Simulation summary

Calculations on the (110) surface of BaAu2Sb2 in P21/m with r2SCAN+rVV10 yield a surface energy of 0.70 J/m^2.